DFT results

BaAg2SiTeSe3 (Cm)
functional: r²SCAN+rVV10
mean Ag Bader volume: 23.5 Å³
mean Ba Bader volume: 27.6 Å³
mean Si Bader volume: 9.7 Å³
mean Te Bader volume: 36.9 Å³
mean Se Bader volume: 31.9 Å³

Ti2Co12P7 (P-6)
functional: DFT-r2SCAN
mean Ti Bader volume: 9.8 Å³
mean Co Bader volume: 10.0 Å³
mean P Bader volume: 13.3 Å³

NaTiCl2F2 (C2/c)
functional: r²SCAN+U
mean Na Bader volume: 8.9 Å³
mean Ti Bader volume: 9.2 Å³
mean Cl Bader volume: 30.8 Å³
mean F Bader volume: 16.6 Å³

Ag2InGaTe2Se2 (C2)
functional: r²SCAN+rVV10
mean Ag Bader volume: 24.4 Å³
mean In Bader volume: 22.8 Å³
mean Ga Bader volume: 16.4 Å³
mean Te Bader volume: 39.2 Å³
mean Se Bader volume: 32.1 Å³

Y2CoZnC (P4/mmm, #123)
functional: DFT-r2SCAN
mean Y Bader volume: 15.9 Å³
mean Co Bader volume: 17.8 Å³
mean Zn Bader volume: 27.0 Å³
mean C Bader volume: 13.7 Å³

Ac4N2Se2S (C2/m, #12)
functional: r²SCAN+rVV10
mean Ac Bader volume: 25.4 Å³
mean N Bader volume: 17.7 Å³
mean Se Bader volume: 38.4 Å³
mean S Bader volume: 27.9 Å³

CaFe2Br8 (C2/m)
functional: r²SCAN+U+rVV10
mean Ca Bader volume: 13.8 Å³
mean Fe Bader volume: 12.3 Å³
mean Br Bader volume: 39.4 Å³

SrLa2As3 (P-3m1, #164)
functional: r²SCAN+rVV10
mean Sr Bader volume: 20.1 Å³
mean La Bader volume: 23.1 Å³
mean As Bader volume: 38.1 Å³

NbWMo2B4 (Amm2, #38)
functional: DFT-r2SCAN
mean Nb Bader volume: 11.7 Å³
mean W Bader volume: 13.4 Å³
mean Mo Bader volume: 12.9 Å³
mean B Bader volume: 8.4 Å³

RhIr2InB (P4/mmm, #123)
functional: DFT-r2SCAN
mean Rh Bader volume: 15.3 Å³
mean Ir Bader volume: 17.7 Å³
mean In Bader volume: 14.2 Å³
mean B Bader volume: 5.6 Å³

Sc6Rh5Au (Cmmm, #65)
functional: DFT-r2SCAN
mean Sc Bader volume: 10.2 Å³
mean Rh Bader volume: 23.5 Å³
mean Au Bader volume: 25.2 Å³

Ce2SnO2 (I4/mmm, #139)
functional: DFT-r2SCAN
mean Ce Bader volume: 19.7 Å³
mean Sn Bader volume: 42.6 Å³
mean O Bader volume: 12.7 Å³

KLu(C2O4)2·4H2O (I41/a, #88)
functional: r²SCAN+rVV10
mean K Bader volume: 19.4 Å³
mean Lu Bader volume: 11.4 Å³
mean H Bader volume: 2.0 Å³
mean C Bader volume: 5.4 Å³
mean O Bader volume: 17.1 Å³

Ba2MnS3 (Cmcm, #63)
functional: r²SCAN+rVV10
mean Ba Bader volume: 27.8 Å³
mean Mn Bader volume: 14.1 Å³
mean S Bader volume: 35.2 Å³

AgSbOSe (P4/nmm, #129)
functional: DFT-r2SCAN
mean Ag Bader volume: 17.7 Å³
mean Sb Bader volume: 17.8 Å³
mean O Bader volume: 12.1 Å³
mean Se Bader volume: 24.9 Å³

NiRuS4 (P21/c, #14)
functional: DFT-r2SCAN
mean Ni Bader volume: 10.4 Å³
mean Ru Bader volume: 13.8 Å³
mean S Bader volume: 16.6 Å³

Ca6Pd2Au (Immm, #71)
functional: DFT-r2SCAN
mean Ca Bader volume: 19.7 Å³
mean Pd Bader volume: 42.2 Å³
mean Au Bader volume: 53.2 Å³

Zr3FeRu2 (P4/mmm, #123)
functional: DFT-r2SCAN
mean Zr Bader volume: 13.5 Å³
mean Fe Bader volume: 18.1 Å³
mean Ru Bader volume: 21.6 Å³

Na2TlHgF8 (P-1, #2)
functional: DFT-r2SCAN
mean Na Bader volume: 8.1 Å³
mean Tl Bader volume: 14.7 Å³
mean Hg Bader volume: 15.9 Å³
mean F Bader volume: 14.2 Å³

TiVW (P-1)
functional: DFT-r2SCAN
mean Ti Bader volume: 14.1 Å³
mean V Bader volume: 12.4 Å³
mean W Bader volume: 19.5 Å³

BaAg2VSe3S (P1, #1)
functional: r²SCAN+rVV10
mean Ag Bader volume: 21.3 Å³
mean Ba Bader volume: 26.7 Å³
mean V Bader volume: 11.1 Å³
mean Se Bader volume: 31.0 Å³
mean S Bader volume: 27.8 Å³

Ti8Al4CO3 (P-3m1, #164)
functional: DFT-r2SCAN
mean Ti Bader volume: 10.9 Å³
mean Al Bader volume: 20.0 Å³
mean C Bader volume: 12.0 Å³
mean O Bader volume: 10.3 Å³

Na6Mn3Br14 (P3)
functional: r²SCAN+U+rVV10
mean Na Bader volume: 9.6 Å³
mean Mn Bader volume: 13.3 Å³
mean Br Bader volume: 41.0 Å³

HfTiN (P3m1, #156)
functional: DFT-r2SCAN
mean Hf Bader volume: 17.4 Å³
mean Ti Bader volume: 12.2 Å³
mean N Bader volume: 11.8 Å³